DFT results

compound & symmetry & case & functional & remark & result \\
\hline
Hf2GaC & P63/mmc & (11-20) surface, 8.1 Å film & DFT (r2SCAN) & - & surface energy σ 2.4 J m⁻² \\
HgZn4SeTe4 & R3m, rhombohedral & substitutional Al impurity at the Hg site (Al(Hg)), 1 out of 4 & MACE-MPA-0 (machine-learned potential) & - & energy of substitution -0.6 eV \\
Nb3Co & Pm-3n, cubic & - & r2SCAN+rVV10 & - & electronic density of states near the Fermi level (within about 0.4 eV) 0.930 states/eV per atom \\
SrCu3O4 & Cmmm, orthorhombic & neutral native Cu interstitial (Cu(i)), supercell size: 32 atoms, reference: pure elements & BEEF-vdW & doubtful: it includes the strain energy of another functional's geometry & formation energy 1.4 eV \\
SiSSe & P21/c, monoclinic & two-dimensional structure, 1-layer-thick film & r2SCAN+D3(BJ) & - & ionization energy 6.5 eV \\
Ga6N3P2As & Pm, monoclinic & neutral Ga-site vacancy (V(Ga)) (site 4 of 6), calculated in a cell of 24 atoms & DFT (r2SCAN) & - & maximum host-atom displacement Δr_max 0.801 angstrom \\
Cr3PtAu4 & Cmmm, orthorhombic & - & DFT (r2SCAN) & not the ground state & calculated density 14.23 g/cm^3; mean NN distance 2.758 angstrom; unit cell dimension a 7.483 angstrom; b-axis lattice constant 8.280 angstrom; unit cell dimension c 4.290 angstrom; average bond length from Pt to its 12 closest atoms 2.868 angstrom \\
In4NPAs2 & P-42m, tetragonal & neutral In-site vacancy (V(In)), supercell size: 32 atoms, reference: pure elements & N12 & doubtful: it includes the strain energy of another functional's geometry & formation energy 3.1 eV \\